[HLE17] RbAlPH [P63mc]: harmonic average of the effective mass of holes over crystal directions = 0.546 m_e
[LDA] VMgI₄ [P2/m], nanosheet, 2 ML: CBM depth below vacuum = 3.93 eV
[r²SCAN] Al₂RhNb(110) [P4/mmm], 6.2-Å-thick slab: γ_surf = 2.09 J m-2
[GGA-PBEsol] CoRh(100) [I4₁/amd], 3.6-Å-thick slab: D(E) averaged from about 0.2 eV below to about 0.2 eV above E_F = 1.639 states/eV per atom, spin polarization around the Fermi energy = -31.12 %, largest local magnetic moment (spin contribution) = 1.979 μB
[BEEF-vdW] AlNi₄V [C2/m]: D(E) averaged from about 0.4 eV below to about 0.4 eV above E_F = 0.895 states/eV per atom
[PET-OMat-S (machine-learned potential)] Pt2Ni2Cu5Al [C2], Au substituting for Cu (next to 2 Al, 6 Cu, 2 Ni and 2 Pt), 1 in 15: substitutional energy = 0.18 eV
[r²SCAN] GaIrTiMg(110) [F-43m], 15.3-Å-thick slab: average nearest-neighbor distance ⟨d_NN⟩ = 2.619 angstrom, geometric slab thickness excluding atomic radii = 14.88 angstrom, minimum atomic pair distance r_min = 2.511 angstrom
[LDA] Zn₂Au₅Pt [R-3m], well-separated dopants: D(E) averaged from about 0.4 eV below to about 0.4 eV above E_F = 0.352 states/eV per atom
[r²SCAN] Co₄IrTi [F-43m] (remark: doubtful): lattice constant a = 6.625 angstrom
[HISS+SOC] Rb2PtTe2 [Immm], (100) surface, 6.0 Å film (remark: doubtful: it includes the strain energy of another functional's geometry): γ_surf = 0.69 J m-2
[LDA] ordered InSe₀.₅S₀.₅ [P-3m1], neutral In vacancy (V_In) (next to 1 In and 3 Se), supercell of 32 atoms (remark: doubtful): cell spin magnetic moment = 0.000 μB, largest local magnetic moment (spin contribution) = 0.000 μB
[GGA-PBEsol] Ti₃B₄ [Immm]: E_f = -0.99 eV atom⁻¹